Calculated properties

Ta3W2SiB2(114) in #108 was studied in r²SCAN, where its surface energy equals 3.21 J/m2.

Within r²SCAN, Hf6NiAlSb(11-20) in #190 (spin polarization neglected) is found to have a surface energy of 1.93 J/m2.

Within r²SCAN, the (010) surface of MgHg2ZnS4 in Pmn21 is found to have a surface energy of 0.26 J/m2.

YIrZn(20-21) in #189 was studied in r²SCAN, where its surface energy equals 1.39 J/m2.

TaNiB(10-10) in #189 (spin polarization neglected) was studied in r²SCAN, where its surface energy equals 3.40 J/m2.

Within r²SCAN, InSn2ON3(01-15) in #166 is found to have a surface energy of 1.70 J/m2.

Within r²SCAN, β-tridymite SiO2(10-11) in #194 (remark: may be polar) is found to have a surface energy of 1.25 J/m2. When SiO2 (quartz, P3121) is measured, the surface energy is 0.41 J/m² ((10-11) face).

The (10-11) surface of Ta3CoB5 in P-62c (no spin) was studied in r²SCAN, where its surface energy equals 3.22 J/m2.

Within r²SCAN, FeB-type YPt(101) in #62 is found to have a surface energy of 1.31 J/m2.

Within r²SCAN, Er4Ir7Ga6(110) in #229 is found to have a surface energy of 1.76 J/m2.

Within PBEsol, the (111) surface of Zr3P in Pnma is found to have a surface energy of 2.08 J/m2.

Within r²SCAN, Rh3InSn(10-11) in #166 is found to have a surface energy of 1.27 J/m2.

TiRu6Si5(132) in #65 was studied in r²SCAN, where its surface energy equals 1.87 J/m2.

Within r²SCAN, PdSn4O10(010) in #31 is found to have a surface energy of 1.40 J/m2.

ZrNi3Be2(201) in #65 (spin polarization neglected) was studied in LDA, where its surface energy equals 2.50 J/m2.

ZrNi2Be3(010) in #65 (spin polarization neglected) was studied in r²SCAN, where its surface energy equals 2.37 J/m2.

PbGeO4(111) in #60 was studied in r²SCAN, where its surface energy equals 1.04 J/m2.

Ca3MgHf3ZrO12(01-18) in #146 was studied in r²SCAN, where its surface energy equals 1.11 J/m2.

Within r²SCAN, the (001) surface of ZrReSi in P4122 is found to have a surface energy of 2.33 J/m2.

InS(211) in #225 was studied in r2SCAN+rVV10, where its surface energy equals 0.12 J/m2.

Within r²SCAN, PaNi2OsBe2(221) in #65 (spin polarization neglected) is found to have a surface energy of 2.27 J/m2.

Hf8Ga4N(113) in #123 was studied in r²SCAN, where its surface energy equals 1.76 J/m2.

Hf3P(023) in #63 was studied in r²SCAN, where its surface energy equals 2.05 J/m2.

The (10-11) surface of Hf2BSb in P63/mmc was studied in r²SCAN, where its surface energy equals 1.72 J/m2.

The (111) surface of Zr2W3Si in P4332 was studied in r²SCAN, where its surface energy equals 2.60 J/m2.

Zr2Te(10-10) in #189 was studied in r²SCAN, where its surface energy equals 0.93 J/m2.

Within r²SCAN, Ta5Ga2N(112) in #139 is found to have a surface energy of 2.04 J/m2.

Y2InAs2(001) in #129 was studied in r²SCAN, where its surface energy equals 0.26 J/m2.

The (21-31) surface of Ta3Re3Co2B in P-62m was studied in r²SCAN, where its surface energy equals 3.22 J/m2.

Within r²SCAN, ordered CaMgHf1.5Zr0.5O6(110) in #76 is found to have a surface energy of 1.54 J/m2.

Within r²SCAN, ZrTi2W2AlC4(10-10) in #194 is found to have a surface energy of 2.47 J/m2.

CsBaZn[B(OH)4]F4(130) in #82 was studied in r²SCAN (remark: perhaps lowered by a distortion), where its surface energy equals 0.35 J/m2.